Computed values

anisotropic Eliashberg theory in r²SCAN predicts that NdAuGa3 in I4mm has a Tc (anisotropic Eliashberg, r2SCAN) of 0.1 K. Boltzmann equation in PET-MAD, on a structure that the potential relaxed and DFT didn't, with Sn's mass set to 28.1 gives MgSnN2 in Pna21 (temperature: 300, mass of: Sn, mass: 28.1) an average κL at 300 K (MLIP, BTE, one element's mass modified) of 84.91 W/mK, a lattice thermal conductivity along the most conductive direction at 300 K from the Boltzmann transport equation (machine-learned potential, atomic mass of one element changed) of 91.00 W/mK, a lattice thermal conductivity along the least conductive direction at 300 K (BTE, machine-learned potential, atomic mass of one element changed) of 76.18 W/mK, a MLIP-BTE phonon thermal conductivity anisotropy factor (highest/lowest direction) at 300 K with one element's atomic mass modified of 1.19, an isotopically pure κ_lat at 300 K (orientational average, phonon BTE, machine-learned force field, mass substitution on one element) of 92.18 W/mK and an average fractional linewidth Γ/ω at T = 300 K from the ML-potential phonon BTE with a fictitious mass for one atomic species of 0.34 %. G₀W₀@PBEsol predicts that L12 TiCo3 in Pm-3m has a τe at 2 eV (G₀W₀, PBEsol starting point) of 5.5 fs, an inelastic mean free path λ for electrons at 2 eV from one-shot GW with a PBEsol starting point of 1.0 nm, an inelastic mean free path λ for electrons at 5 eV from one-shot GW with a PBEsol starting point of 0.9 nm, a hole lifetime at 2 eV (G0W0 on PBEsol) of 2.1 fs, a hole inelastic mean free path at 2 eV (G0W0 on top of PBEsol) of 0.5 nm and a majority-to-minority electron IMFP ratio λ↑/λ↓ at 2 eV from G₀W₀ with a PBEsol starting point of 3.2. PBEsol predicts that the (10-10) surface of ScHfSn in P63/mmc has a surface energy of 1.4 J/m^2. r2SCAN gives Li2Ca6Zn in Fmmm an atomic volume of 34 Å³/atom. anisotropic Eliashberg theory in r²SCAN predicts that ThAuSi in P-6m2 has a Tc (anisotropic Eliashberg, r2SCAN) of 6.2 K. r²SCAN+rVV10 gives Cu2HgGeTe4 in I-4 a calculated energy band gap of 0.0 eV. Boltzmann equation in r²SCAN+rVV10 predicts that tetragonal CdSb2 in I4122 has a fraction of the phonon thermal conductivity carried by interband tunneling at 300 K (r2SCAN BTE) of 5.00 %, a lattice thermal conductivity anisotropy ratio κ_max/κ_min at 300 K (BTE, r2SCAN) of 1.88, a minimum over directions of the lattice thermal conductivity κl at 300 K from r2SCAN Boltzmann transport of 1.33 W/mK, an average phonon linewidth-to-frequency ratio at 300 K from the Boltzmann transport equation with r2SCAN of 3.10 % and a r²SCAN+rVV10 κl,avg at T = 300 K of 1.72 W/mK. r2SCAN predicts that orthorhombic ScTi2N2 in Immm has a middle principal plasma frequency normalised by the highest of 0.89, an α_sol (flat surface) of 50 %, a visible light transmittance of a film 10 nm thick of 33 %, a plasmonic quality factor −ε1/ε2 at 633 nm of 0.00, a reflectance (633 nm) of 44 % and a polarised reflectance contrast ΔR at 633 nm of 17 points. r²SCAN+rVV10 gives Cs2HgSbBr6 in Fm-3m a degree of current spin polarization (negative when minority-spin dominated) of 0.00 %, a vF (rms) of 7.00 10⁵ m/s, a smallest principal plasma frequency of 2.60 eV, a ρλ of 52.3 10⁻¹⁶ Ω m², a ρλ along the best axis of 52.3 10⁻¹⁶ Ω m² and a resistivity times electron mean free path along the axis where the product is largest of 52.3 10⁻¹⁶ Ω m². r2SCAN gives orthorhombic Th2O(PO4)2 in Cmce a net spin moment of 0.0 μ_B/atom. HSE06 with spin-orbit coupling gives monoclinic AgZnGaTe3 in Cm a calculated energy band gap of 0.8 eV.